DFT results

| formula | case | theory | result |
|---|---|---|---|
| O + Y system (two neutral atoms in free space) | positive sign corresponds to δ+ on Y, lowest electronic state obtained | scalar-relativistic r2SCAN | dipole moment (0.15 Å apart) 0.83 D; dipole moment (0.2 Å apart) 0.75 D; dipole moment (0.25 Å apart) -0.06 D; dipole moment (0.3 Å apart) 0.09 D; dipole moment (0.35 Å apart) 0.08 D; dipole moment (0.4 Å apart) 0.43 D |
| an isolated pair of neutral Si and Cr atoms | lowest electronic state found, positive if the Cr end is positive | scalar-relativistic r2SCAN | dipole moment (0.15 Å apart) -0.75 D; dipole moment (0.2 Å apart) -0.48 D; dipole moment (0.25 Å apart) -1.06 D; dipole moment (0.3 Å apart) 1.01 D; dipole moment (0.35 Å apart) 6.54 D; dipole moment (0.4 Å apart) 6.17 D |
| an isolated pair of neutral Ni and La atoms | lowest electronic state found, positive if the La end is positive | scalar-relativistic r2SCAN | dipole moment (1.3 Å apart) 5.42 D; dipole moment (1.4 Å apart) 5.37 D; dipole moment (1.5 Å apart) 5.25 D; dipole moment (1.6 Å apart) 5.20 D; dipole moment (1.8 Å apart) 5.24 D; dipole moment (2 Å apart) 3.20 D |
| gaseous B(NMe2)(OH)2 | - | PBE0-D3(BJ) | dipole moment 1.76 D; HOMO energy -6.62 eV; theoretical HOMO-LUMO gap 6.29 eV; zero-point energy 308.0 kJ/mol; standard entropy at 298 K 351 J/(mol K); harmonic wavenumber of the strongest infrared band 1583 cm-1 |
| gaseous In(C4H7)3 (C4H7 has SMILES C=C([CH2-])C) | from the crystal with space group P21/c, 4 formula units per primitive cell | rev-vdW-DF2 | dipole moment 1.57 D |
| P + Pt system (two neutral atoms in free space) | positive sign corresponds to δ+ on Pt, lowest electronic state obtained | scalar-relativistic r2SCAN | dipole moment (0.25 Å apart) -3.79 D; dipole moment (0.3 Å apart) -4.03 D; dipole moment (0.35 Å apart) -3.91 D; dipole moment (0.4 Å apart) -2.69 D; dipole moment (0.45 Å apart) -2.04 D; dipole moment (0.5 Å apart) -1.40 D |
| gaseous MoO2(OMe)2 | name: dimethoxodioxomolybdenum | ωB97M-V without VV10//ωB97X-D3(BJ) | dipole moment 3.24 D |
| gaseous P(CF3)3 | - | PBE0-D3(BJ) | dipole moment 0.83 D; HOMO energy -9.24 eV; theoretical HOMO-LUMO gap 8.10 eV; zero-point energy 117.5 kJ/mol; standard entropy at 298 K 458 J/(mol K); harmonic wavenumber of the strongest infrared band 1207 cm-1 |
| He + Ga system (two neutral atoms in free space) | positive sign corresponds to δ+ on Ga, lowest electronic state obtained | scalar-relativistic r2SCAN | dipole moment (0.3 Å apart) 0.06 D; dipole moment (0.35 Å apart) -0.02 D; dipole moment (0.4 Å apart) -0.13 D; dipole moment (0.45 Å apart) -0.26 D; dipole moment (0.5 Å apart) -0.41 D; dipole moment (0.6 Å apart) -2.87 D |
| Li + Mn system (two neutral atoms in free space) | positive sign corresponds to δ+ on Mn, lowest electronic state obtained | scalar-relativistic r2SCAN | dipole moment (2.2 Å apart) -1.93 D; dipole moment (2.4 Å apart) -2.06 D |
| gaseous V(NtBu)(NH2)3 | - | PBE0-D3(BJ) | dipole moment 0.47 D; HOMO energy -6.50 eV; theoretical HOMO-LUMO gap 5.75 eV; zero-point energy 532.3 kJ/mol; standard entropy at 298 K 474 J/(mol K); harmonic wavenumber of the strongest infrared band 751 cm-1 |
| gaseous WH6 | name: tungsten hexahydride | ωB97M-V without VV10//ωB97X-D3(BJ) | dipole moment 1.69 D |
| gaseous SiMe2(OH) | name: hydroxodimethylsilicon | ωB97M-V without VV10//ωB97X-D3(BJ) | dipole moment 1.13 D |
| gaseous C4H11ClGe (SMILES [CH3][Ge]([CH3])([CH3])[CH2]Cl) | from the crystal with space group Pna21, 4 formula units per primitive cell, hypothetical packing copied from the Si analogue | rev-vdW-DF2 | dipole moment 2.11 D; lowest harmonic wavenumber 53 cm-1; mean Ge-C bond length 1.966 Å |
| gaseous Ir(C2H4)(SiH3)2Cp | - | ωB97X-D3(BJ) | dipole moment 4.49 D |
| S + La system (two neutral atoms in free space) | positive sign corresponds to δ+ on La, lowest electronic state obtained | scalar-relativistic r2SCAN | dipole moment (2 Å apart) 2.79 D; dipole moment (2.2 Å apart) 4.38 D |
| gaseous AuMe3(PMe3) | name: trimethyl(trimethylphosphine)gold | ωB97M-V without VV10//ωB97X-D3(BJ) | dipole moment 5.55 D |
| Zn + Rh system (two neutral atoms in free space) | positive sign corresponds to δ+ on Rh, lowest electronic state obtained | scalar-relativistic r2SCAN | dipole moment (1.3 Å apart) 1.79 D; dipole moment (1.4 Å apart) 1.72 D; dipole moment (1.5 Å apart) 1.46 D; dipole moment (1.6 Å apart) 1.21 D; dipole moment (1.8 Å apart) 0.90 D; dipole moment (2 Å apart) 0.82 D |
| He + Tc system (two neutral atoms in free space) | positive sign corresponds to δ+ on Tc, lowest electronic state obtained | scalar-relativistic r2SCAN | dipole moment (0.7 Å apart) 1.13 D; dipole moment (0.8 Å apart) 1.12 D; dipole moment (0.9 Å apart) 1.07 D; dipole moment (1 Å apart) 1.00 D; dipole moment (1.1 Å apart) 0.91 D; dipole moment (1.2 Å apart) 0.81 D |
| gaseous Mo(C11H19N2)3(NMe2) (C11H19N2 has SMILES CC(C)(C)c1cc(C(C)(C)C)[n-]n1) | from the crystal with space group P-1, 2 formula units per primitive cell, an ordered model of a disordered crystal | rev-vdW-DF2 | dipole moment 2.90 D; mean Mo-N bond length 2.164 Å |
| gaseous Zn(tmeda)(OAc)2 | from the crystal with space group C2/c, 2 formula units per primitive cell | rev-vdW-DF2 | dipole moment 5.34 D; mean Zn-O bond length 2.160 Å; mean Zn-N bond length 2.213 Å |
| F + Y system (two neutral atoms in free space) | positive sign corresponds to δ+ on Y, lowest electronic state obtained | scalar-relativistic r2SCAN | dipole moment (1 Å apart) -3.20 D; dipole moment (1.1 Å apart) -3.27 D; dipole moment (1.2 Å apart) -2.79 D; dipole moment (1.3 Å apart) -2.12 D; dipole moment (1.4 Å apart) -1.43 D; dipole moment (1.5 Å apart) -0.79 D |
| gaseous AlCl2(NEt2) | - | PBE0-D3(BJ) | dipole moment 2.50 D; HOMO energy -6.80 eV; theoretical HOMO-LUMO gap 5.98 eV; zero-point energy 375.0 kJ/mol; standard entropy at 298 K 438 J/(mol K); harmonic wavenumber of the strongest infrared band 608 cm-1 |
| gaseous MoF5(NH2) | - | PBE0-D3(BJ) | dipole moment 3.95 D; HOMO energy -9.61 eV; theoretical HOMO-LUMO gap 5.01 eV; zero-point energy 101.9 kJ/mol; standard entropy at 298 K 379 J/(mol K); harmonic wavenumber of the strongest infrared band 727 cm-1 |